With HSE06, we obtain for BeHgS2 (Pna21) a lattice constant a of 6.448 Å, a lattice constant b of 7.628 Å, a lattice constant c of 6.230 Å, a density of 5.933 g/cm³, a mean distance to the nearest neighbour of 2.216 Å and a shortest distance between two atoms of 2.103 Å.

With HSE06, we obtain for manganese on the zirconium site in ScZr2Al (P4/mmm) (1 in every 16 substituted) (remark: doubtful) a net spin moment of the cell of 1.875 μB.

With PBEsol, we obtain for NiGaO3 (R-3) a formation energy of -1.30 eV/atom.

With r2SCAN+rVV10, we obtain for Ta6FeRu (C2/m) a density of states within about 0.4 eV of the Fermi level of 0.629 states/eV per atom.

Calculations on Zr3NbC4 (Cmmm) with mBEEF yield a density of states within about 0.4 eV of the Fermi level of 0.225 states/eV per atom.

Calculations on the neutral hafnium vacancy in HfCrAlC (P-6m2) (periodic cell with 32 atoms) with r2SCAN yield a mean outward shift of the defect site's first shell of neighbours of 0.028 Å and a largest shift of a host atom of 0.097 Å.

Calculations on a sheet of Sb2Te3 with HSE06 yield a computed widest gap near the Fermi level of 1.083 eV and a computed gap between filled and empty levels of 1.083 eV.

With HSE06, we obtain for platinum on the gold site in BaAu4Bi (F-43m) (1 in every 16 substituted) a substitution energy of 0.01 eV.